1. 4H-silicon carbide (No. 186), In dopant on a C site, 4H polytype, hexagonal (h) C site, charge +1, 2 unpaired electrons, no free-carrier scattering, 1e20 defects/cm³, averaged over directions: r2SCAN + T-matrix and Boltzmann transport (remark: this method missed its lab check on dopants that give free carriers; leaves out scattering by the defect's spin or reorientation) lattice thermal conductivity at 300 K (with only the defect's mass change) 160 W/(m K)
2. wurtzite aluminum nitride (No. 186), vacant Al lattice site, charge -3, no free-carrier scattering, 1e20 defects/cm³: HSE06 (partly with r2SCAN force constants) + T-matrix and Boltzmann transport (remark: the same calculation in r2SCAN missed its lab check on dopants that give free carriers; the defect's scattering is probably a little low; a lower structure may have been missed; this charge state may not be the stable one) lattice thermal conductivity at 300 K (perpendicular to c) 139 W/(m K), lattice thermal conductivity at 300 K (along c) 130 W/(m K)